First-principles data

| Compound | Space group | Method | CIE L* | Colour parameter a* | CIE b* | CIELAB chroma C* |
|---|---|---|---|---|---|---|
| In2Pd2Y | P2_1/m | DFT (r2SCAN) | 76 | 2 | 2 | 3 |
| Ti2Rh3Al | P-3m1 | DFT (r2SCAN) | 73 | 2 | 0.00 | 2 |